| Compound | Case | Functional | Remark | Bader net atomic charge of the reacting Si at the saddle point [e] | Bader net atomic charge of the reacting O at the saddle point [e] | Bader net atomic charge of the reacting Mo at the saddle point [e] | Bader net atomic charge of the reacting F at the saddle point [e] |
|---|---|---|---|---|---|---|---|
| amorphous SiO2 with 4.1 OH per nm² | reaction MoOF4 → MoOF3* + F* at a full inhibitor layer of acetic acid (bound by AcOH + OH* → C2H3O2* + H2O; 3.4 per nm²), 1.45 nm² cell | r2SCAN+rVV10 | one patch of a glass that a learned potential made; the slab has a lower form | 3.36 | -1.43 | 2.96 | -0.83 |